Task: estimate the r2SCAN+rVV10 result for SrSc2Se4 [P2/m].
Answer: static dielectric constant 15.2

Task: estimate the r2SCAN+rVV10 with independent particles and HSE06's gap result for Ge<sub>2</sub>ICl<sub>3</sub> [#6].
Answer: electronic permittivity by independent particles 4.99, Abbe number 13.4, spread of the onset of absorption between polarisations 0.49 eV and absorption coefficient at 589 nm 0.00 per μm

Q: What does DFT-r2SCAN give for Li<sub>2</sub>Ag<sub>5</sub>In [#123]?
A: The density is 8.09 g/cm³, the energy above competing phases is 20 meV/atom, the cohesive energy is 2.64 eV/atom and the states at Fermi level is 0.29 per eV per atom.

Task: estimate the DFT-HSE06 result for Cd<sub>2</sub>WS<sub>4</sub>Cl<sub>2</sub> [#21].
Answer: calculated band gap 1.89 eV

Q: What does r2SCAN+U give for K<sub>2</sub>NiF<sub>5</sub> [#19]?
A: The formation energy is -2.56 eV/atom.

Q: What does linear response in PBEsol give for 1T-platinum(IV) selenide?
A: The electron-phonon coupling λ is 0.26.

Task: estimate the DFT-r2SCAN result for barium diiodide [#189].
Answer: hydrostatic piezoelectric coefficient 0.0 pC/N, largest piezoelectric shear coefficient 69.5 pC/N and largest coupling of a shear thickness vibration 26.3 %

Task: estimate the DFT-PBEsol result for Sr<sub>2</sub>LaN<sub>2</sub> [#166].
Answer: magnetic moment 0.00 μB/atom